Calculated properties

Be-substituted polar orthorhombic HfO2 with Be on 3.12% of cation sites and 1.56% of the O sites vacant to compensate it, uniform cation-plane-crossing switching path through Pbcm (oxygen crosses), (001) film, ε_biax = -2%, one quasirandom Hf31BeO63 cell
functional: DFT (PBEsol)
remark: the same calculation in r2SCAN+rVV10 missed its lab check; real films switch at far lower fields
homogeneous-switching coercive field from the path's steepest slope, forward: 21.0 MV/cm
intrinsic coercive field from the maximum slope of the switching path, backward: 19.3 MV/cm

In3AlAs4 (P-43m), Rh on Al's site, an ordered alloy, with the pure elements as reservoirs
functional: r2SCAN+rVV10 with HSE06 band edges
remark: not checked against measurements
defect formation energy at mid-gap: 2.40 eV
thermodynamically stable charge state at EF = E_VBM + Eg/2: 1 e

gas-phase dissociative ionization e⁻ + YCl2(NMe2) → YCl(NMe2) + Cl⁺ + 2 e⁻
functional: B2GP-PLYP-D3(BJ)//ωB97X-D3(BJ)
remark: not checked against measurements
thermodynamic energy threshold E_thr at 0 K: 18.27 eV

amorphous SiO2 with one OH group to six Si (modelled as Si36O75H6), reaction Si-OH + CH3OH → Si-OCH3 + H2O of one molecule with one Si-OH bond, at one 1.61 Å bond picked for a low transition state, with the attacked Si bonded to 4 O, and the leaving O to 1 H and 1 Si at an angle of 121° to the bond
functional: PBE0-D3(BJ) on r2SCAN+rVV10 geometries
remark: the glass is a bond-switching model; the highest of 2 saddles
calculated band gap Eg at Γ for the transition structure: 7.38 eV

α-quartz SiO2, vacancy–H complex (V_O–H_i), total magnetization (μB): 0 for q = +1, 1 for q = 0
functional: r2SCAN meta-GGA
remark: one charge is never the lowest (negative U); one vibration describes it poorly; such barriers missed their lab check, and real ones can be far lower
classical h⁺ capture barrier (CCD curve crossing, q_initial = 0): 0.76 eV

clean Ir(111), surface Ir atom (bonded to 9 Ir, and to N of the adsorbate; 0.1 Å above the adsorbate-free surface's top heavy atom; one of 3 alike) beside the adsorbed product of the step Ti(NMe2)3* → Ti(NMe2)2* + NMe2* (earlier: Ti(NMe2)4 dissociates at its bond to NMe2), adsorbed at an areal density of 0.98/nm²
functional: RPBE ΔSCF on r2SCAN+rVV10 geometries
remark: its lab check passed, but had no case like this; the product may have lower forms
EB(Ir 4f7/2) (EF = 0, calibrated to one experimental line): 60.70 eV
XPS chemical shift of Ir 4f7/2 from the substrate component: -0.11 eV

an O vacancy near the interface of HfO2 on GaN(0001), 0.8 Å into the amorphous HfO2 from interface 1, the Ga face, (0001), of GaN against HfO2, total charge +2, reaction: H in the O vacancy + H on a nearby anion → the vacancy + H2
functional: r2SCAN meta-GGA
remark: one path at one site in one model; may include a change elsewhere in the stack; the reactants have a lower arrangement; only H's modes are counted; not checked against measurements
forward-barrier shift from zero-point motion with hydrogen: -0.138 eV
zero-point energy correction to the forward activation energy, with deuterium: -0.097 eV
ΔZPE‡_rev (H): -0.028 eV
zero-point contribution to the barrier of the back reaction with deuterium: -0.020 eV
change in reaction energy due to zero-point energy, for hydrogen: -0.110 eV
change in reaction energy due to zero-point energy, deuterated: -0.078 eV

α-Al2O3 (R-3c, rhombohedral), Y–Zn complex (Y_Al–Zn_Al), global-minimum configuration found for each charge state
functional: r2SCAN meta-GGA
remark: not checked against measurements
relaxation volume of the defect with charge -1, electron chemical potential at the VBM: 19.3 Å^3
relaxation volume (charge state -1, electron reservoir at the CBM): 11.4 Å^3
gradient of formation energy against tensile biaxial strain, (001) plane, charge -1, p-type limit (EF at VBM): -643 meV/%
dE_f/dε for uniaxial stress ∥ [100] (ε > 0 in tension, q = -1, EF = E_VBM, min. over orientations): -247 meV/%
maximum strain derivative of the defect formation energy over orientations, uniaxial tension along [100], charge state -1, Fermi level at the VBM: -205 meV/%

beta-Si3N4 (P6_3/m, hexagonal), Al–vacancy complex (Al_Si–V_N), at the N site with 3 Si neighbors (average distance 1.73 Å), spin moment 1 μB in the +1 charge state and 0 μB in the 0 charge state
functional: DD-r2SCAN
remark: one charge is never the lowest (negative U); such values missed their lab check
effective phonon frequency ħΩ for charge state +1 in the +1/0 configuration coordinate diagram: 33 meV
structural relaxation energy of the q = 0 state from the atomic positions of the q = +1 state: 1.74 eV
S (q = 0, from the q = +1 geometry): 38
effective phonon frequency ħΩ for charge state 0 in the +1/0 configuration coordinate diagram: 42 meV
PL band width W(0 K) for electron capture by the +1 state: 0.67 eV

the gas-phase ligand exchange MoBr4 + SiH3N(CH3)2 → Mo(N(CH3)2)Br3 + SiH3Br
functional: transition-state theory with Eckart tunneling on ωB97M-V//ωB97X-D3(BJ)
remark: not checked against measurements; a lower saddle may exist; overstated, as the saddle lies below the reactants
log10 P_rxn (per collision, T = 100 °C, high-pressure limit): -6.4
log10 P_rxn (per collision, T = 200 °C, high-pressure limit): -6.4
log10 P_rxn (per collision, T = 300 °C, high-pressure limit): -6.3
log10 P_rxn (per collision, T = 400 °C, high-pressure limit): -6.2

hydrogen-passivated Si(110) surface with one H per outermost Si atom, C atom (in C5H3F6O2; bonded to 2 C and O) of reacted hexafluoroacetylacetone (enol) (turned into C5H3F6O2 (with H from the slab, on Si)), adsorbed at an areal density of 0.80/nm²
functional: PBEsol ΔSCF on r2SCAN+rVV10 geometries
remark: not checked against measurements; other products may be lower; less sure, as electrons probably drifted into a level that the hole pulls down
C 1s core-level shift vs. gas-phase hexafluoroacetylacetone (reference C bonded to O and 2 C, 1.31, 1.36 and 1.52 Å from its non-H neighbours): -2.51 eV

monoclinic Ga2O3, Cl–Mg complex (Cl_O–Mg_Ga), charge +1, spin 1/2, on the O site with 3 Ga at a mean 1.91 Å and the Ga site with 6 O at a mean 2.00 Å, about C1 symmetry, nucleus: Cl with 2 Ga at 2.24 to 2.40 Å and 1 Mg at 2.40 Å, part of the defect, 3.14 Å from the atom with the most spin
functional: PBEsol on HSE06 geometries
remark: the isotropic part lacks core polarization; in a test radical the isotropic part was over 25% off the all-electron value
isotropic part of the ³⁵Cl hyperfine interaction: -0.41 MHz
anisotropic ³⁵Cl hyperfine parameter b (A∥ = a + 2b): -0.48 MHz

(Ge, Ti) co-doped monoclinic ZrO2 (P21/c) with 6.25% Ge and 6.25% Ti on the cation sites, 0 GPa, Zr28Ge2Ti2O64 quasirandom supercell, single configuration
functional: r2SCAN meta-GGA
remark: not checked against measurements
shortest lattice parameter of the pseudocubic cell: 5.118 Å
bpc (apc ≤ bpc ≤ cpc): 5.143 Å
longest pseudocubic lattice parameter: 5.358 Å

gas-phase bond fission of SbCl2(NiPr2) yielding SbCl(NiPr2) + Cl
functional: PBE0-D3(BJ)//ωB97X-D3(BJ)
remark: not checked against measurements
bond cleavage energy at 0 K: 3.50 eV

Al(CH3)2Cl2 adsorbate on Al/Cu-terminated θ-phase CuAl2(101)
functional: rev-vdW-DF2
remark: this method missed its lab check
formation energy ΔEf with respect to solid aluminum and gaseous CH4, HCl and H2: -2.29 eV

amorphous oxide with a metal composition of In:Ga:Zn = 2:3:1, O atom (neighbours Ga at 1.87 Å (which has 4 O), Ga at 1.90 Å (5 O), In at 2.16 Å (3 O); 2.65 Å from the defect) at an O vacancy with one H 2.3 Å away (charge 0; as H on metal; the missing O was bonded to 2 In and 1 Ga; the metals nearest to the vacant site are Ga at 1.7 Å, In at 1.8 Å, In at 2.5 Å, Ga at 2.9 Å and Zn at 3.1 Å)
functional: HSE06 on r2SCAN geometries
remark: not checked against measurements; a learned potential made the glass; this form is never the stable one in HSE06
isotropic ¹⁷O hyperfine constant a_iso: -64.3 MHz
principal ¹⁷O hyperfine coupling constant of smallest magnitude: -57.5 MHz
intermediate-magnitude ¹⁷O A-tensor principal component: -57.6 MHz
¹⁷O hyperfine tensor eigenvalue of greatest magnitude: -77.9 MHz

monoclinic ZrO2 (P21/c), Cl on O's site, on the O site with 3 Zr neighbours at a mean 2.09 Å, net spin 1 μB at charge 0 and 0 μB at charge -1
functional: DD-r2SCAN
E(0/-1) - E_VBM: 5.62 eV
E_CBM - E(0/-1): 0.39 eV

a-InGaZnO4, O atom (neighbours Zn at 2.03 Å (which has 4 O), Zn at 2.14 Å (4 O), In at 2.16 Å (5 O), In at 2.18 Å (6 O); 2.6 Å from the defect) at an O vacancy holding one H (charge -1; as H on metal; the missing O was bonded to 3 In and 1 Zn; nearest metals In at 2.1 Å, In at 2.1 Å, In at 2.4 Å, Zn at 2.4 Å and Zn at 3.0 Å)
functional: r2SCAN ΔSCF
remark: not checked against measurements; a learned potential made the glass; it may ionize in a larger cell; metals trap two of the electrons, and in HSE06 such forms are almost never as stable as charge +1; without the cell's charged background, about 0.2 eV higher per unit of positive charge
EB(O 1s) − ⟨EB(O 1s, defect-free film)⟩: -0.86 eV

Ru(0001), with a full layer of H in fcc hollows, C atom (in a molecule with no bond to the surface; bonded to N and 2 C; C-N 1.36 Å, C-C 1.40 to 1.41 Å) of intact adsorbed benzotriazole, coverage 0.99 per nm²
functional: r2SCAN+rVV10
Δz above the uppermost heavy atom of the adsorbate-free surface: 3.7 Å

zircon (ZrSiO4), F–La complex (F_O–La_Zr), charge +1, spin 1/2, about C1 symmetry, nucleus: Si with 4 O at 1.61 to 1.66 Å, 2.87 Å from the atom with the most spin
functional: PBEsol on HSE06 geometries
remark: the defect's images may have set the spin's place; the isotropic part lacks core polarization
isotropic ²⁹Si hyperfine parameter A_iso: 11.2 MHz
axial component b of the ²⁹Si hyperfine tensor (A∥ = a + 2b): -0.47 MHz

a Ge dangling bond (backed by three Ge) near the interface of GeO2 on Ge(001), 1.5 Å into the Ge from interface 2, total charge 0, reaction: Ge-H + H′2 → Ge-H′ + HH′
functional: RPBE + transition-state theory with a kT/h prefactor
remark: one path at one site in one model; not checked against measurements
log10 of the ZPE-corrected forward rate constant in s⁻¹ at 125 °C: -7.8
log10 of the ZPE-corrected forward rate constant in s⁻¹ at 400 °C: 0.9
zero-point-corrected log10 of the reverse reaction rate in s⁻¹ at 125 °C: -7.6
zero-point-corrected log10 of the reverse reaction rate in s⁻¹ at 400 °C: 1.0

wurtzite GaN, Be–Mn complex (Be_Ga–Mn_Ga), charge -1, spin 2, about Cs symmetry, nucleus: Ga with 4 N at 1.95 to 1.96 Å, 3.18 Å from the atom with the most spin
functional: PBEsol on HSE06 geometries
⁶⁹Ga quadrupolar coupling constant CQ: 3.37 MHz
Voronoi spin population of the atom: 0.004 electrons

a-In2O3, O atom (bonded to 3 In; 3.79 Å from the defect) at an O vacancy holding one H (charge -1; as H on metal; the missing O was bonded to 3 In; nearest metals In at 1.7 Å, In at 1.9 Å, In at 2.2 Å, In at 3.3 Å and In at 3.7 Å)
functional: HSE06 on r2SCAN geometries
remark: such values missed their lab check; a learned potential made the glass; the structure isn't a minimum in HSE06; it may ionize in a larger cell; metals trap two of the electrons, and in HSE06 such forms are almost never as stable as charge +1
C_Q(¹⁷O): 5.61 MHz

CHCC adsorbed on Al-terminated D023-ZrAl3(110)
functional: rev-vdW-DF2
remark: this method missed its lab check
formation energy w.r.t. CH4(g) + H2(g): 4.23 eV

a shorted capacitor of tetragonal (P4mm) PbZr0.5Ti0.5O3 (001) between Ir(001) electrodes, 17 cation planes thick, ending in PbO, ordered alloy, fcc Ir strained to fit the film, abrupt single-domain model
functional: r2SCAN+rVV10
remark: the same calculation in HSE06 missed its lab check
Schottky barrier for electrons ΦBn (P away from the contact): 1.40 eV
EC − EF at the interface that the polarisation points towards: 1.51 eV
hole SBH at the interface on the tail side of the polarization vector: 1.40 eV
hole SBH at the interface on the head side of the polarization vector: 1.29 eV

gaseous molybdenum hexafluoride (MoF6), Mo atom (bonded to 6 F), isolated molecule
functional: all-electron r2SCAN ΔSCF on r2SCAN+rVV10 geometries
remark: its lab check passed, but lacked some of these elements; less sure for a transition metal in a compound
Mo 3d5/2 chemical shift relative to Mo bonded to 6 C in gas-phase hexacarbonylmolybdenum(0): 8.56 eV

the reaction Rh(acac)(CO)* → Rh(acac)* + CO* on Rh(100), acac: acetylacetonate
functional: rev-vdW-DF2
remark: this method missed its lab check
activation barrier relative to the adsorbed reactant: 0.48 eV

Al-doped tetragonal (P42/nmc) Hf0.75Zr0.25O2 with Al on 12.5% of cation sites and compensating vacancies on 3.12% of O sites, 0 GPa, Hf21Zr7Al4O62 quasirandom supercell, single configuration
functional: r2SCAN+rVV10
remark: the tetragonal cell is distorted, and is tetragonal only on average
ECN of Zr: 6.8
average bond length of Zr: 2.153 Å

2H-WSe2, Mo–H complex (Mo_W–H_i), 2H, measured lattice constants, charge state 0, point group C2v
functional: RPBE
⟨d(H–W)⟩ (defect H, 2 neighbors, 72-site cell, 1 k-point): 1.888 Å

cubic GaAs, B–vacancy complex (B_Ga–V_Ga), charge 0, spin 3/2, about Cs symmetry, nucleus: As with 1 B at 2.13 Å and 2 Ga at 2.49 to 2.50 Å, with the most spin
functional: DD-PBE0 on HSE06 geometries
remark: the ground state is unsure
⁷⁵As nuclear quadrupole coupling constant: 51.5 MHz
Voronoi spin population of the atom: 0.499 electrons

clean Al(111), C atom (bonded to H, 2 C and Hf; one of 5 alike) of intact adsorbed HfCp(NMe2)3, adsorbed at an areal density of 0.91/nm²
functional: r2SCAN ΔSCF on r2SCAN+rVV10 geometries
remark: its lab check passed, but had no case like this; the hole is probably overscreened in this small cell; a charge-transfer final state, so the main line may lie higher
EB(C 1s) (EF = 0, calibrated to one experimental line): 285.73 eV

tetragonal PbTiO3, K-on-Pb substitution, dopant-favourable growth limit, (Δμ_K, Δμ_Pb) = (-2.38, -1.39) eV with respect to the elements
functional: r2SCAN with HSE06 band edges
remark: not checked against measurements
E_f(q = -1, EF = E_VBM): 1.11 eV
defect formation energy at mid-gap: -0.42 eV